Q: What does r2SCAN+rVV10 give for C$_4$H$_5$N$_3$S [P2$_1$/c, No. 14]?
A: The carbon 2p occupation number per atom is 2.6, the normalized first moment of the occupied C 2p projected density of states about the VBM is -5.24 eV, the hydrogen 1s occupation number per atom is 0.6, the normalized first moment of the occupied H 1s projected density of states about the VBM is -5.50 eV, the nitrogen 2p occupation number per atom is 3.2 and the normalized first moment of the occupied N 2p projected density of states about the VBM is -3.82 eV.